Simulation summary

According to r2SCAN+rVV10, the band of the bend of OH bonded to two Hf (the highest in wavenumber of 3 such; one mode per cell) at the reacting site after the step N-H* + MoO2Cl2 → N-MoO2Cl* + HCl on aminated monoclinic HfO2(001), with 3.8 bridging NH2 and 3.8 bridging OH per nm² (1.1 nm² cell) (remark: such values missed their lab check in r2SCAN+rVV10; the product may have lower forms) has a wave number (harmonic) of 1260 cm^-1 and a harmonic band position after H → D exchange of 909 cm^-1. At the PBEsol level, diffusion of the Ti_Sc-Va_Sc complex in bixbyite Sc2O3 (path: the lowest for long-range travel, charge -2) (remark: not checked against measurements) shows an activation barrier for hopping of 2.79 eV.